{"formula": "BH₂OC(CH₃)(CHC(CH₃)(O)) on Co(0001)", "xc": "rev-vdW-DF2", "shortest bond from adsorbate B to surface Co [Å]": 2.02, "shortest bond from adsorbate H to surface Co [Å]": 1.64, "shortest bond from adsorbate C to surface Co [Å]": 2.01, "shortest bond from adsorbate O to surface Co [Å]": 2.00, "longest B-H bond length within the adsorbate [Å]": 1.33, "B-O bond length within the adsorbate [Å]": 1.44}